Zn3S2Se [Imm2], -3% (010) biaxial strain / DFT (PBEsol) / lowest zone-center optical phonon frequency (negative if imaginary): 70.65 cm^-1 / average ε∞: 6.508 / orientationally averaged refractive index in the long-wavelength limit: 2.551
CsCl-type TlMg, -0.75% (001) biaxial strain / PET-MAD-S 1.6 (machine-learned potential) / lowest zone-center optical phonon frequency (negative if imaginary): 146.4 cm^-1
α-ditantalum carbide [P-3m1], +1% (0001) biaxial strain / SevenNet-0 (machine-learned potential) / lowest zone-center optical phonon frequency (negative if imaginary): 118.5 cm^-1
Cd2SSe [P3m1], +1.5% axial strain along [0001] at fixed cross-section / DFT (PBE) / lowest zone-center optical phonon frequency (negative if imaginary): 37.68 cm^-1
NbZrBa2O6 [P4/mmm] / MACE-MPA-0 (machine-learned potential) / lowest zone-center optical phonon frequency (negative if imaginary): 74.11 cm^-1
HfZrS2Se2, sheet, -1% biaxial strain in its plane / DFT (PBE) / lowest zone-center optical phonon frequency (negative if imaginary): 46.12 cm^-1
molybdenum(IV) sulfide, freestanding sheet, using the MoSe2 cell parameters / DFT (PBE) / lowest zone-center optical phonon frequency (negative if imaginary): 260.5 cm^-1
SnAl2Ga2O8 [C2/m] / DFT (PBEsol) / lowest zone-center optical phonon frequency (negative if imaginary): 126.8 cm^-1 / average ε∞: 3.626 / orientationally averaged refractive index in the long-wavelength limit: 1.904
HgZnTe2 [R3m] / DFT (PBE) / lowest zone-center optical phonon frequency (negative if imaginary): 27.96 cm^-1
Al2In3N2Sb3 [Imm2] / PET-OMat-S (machine-learned potential) / lowest zone-center optical phonon frequency (negative if imaginary): 10.78 cm^-1
CuAu-ordered InGaSb2 [P-4m2], +1% biaxial strain in the (001) plane / DFT (LDA) / lowest zone-center optical phonon frequency (negative if imaginary): 43.50 cm^-1
cadmium(II) iodide, freestanding sheet, +4% in-plane biaxial strain / DFT (PBEsol) / lowest zone-center optical phonon frequency (negative if imaginary): 50.58 cm^-1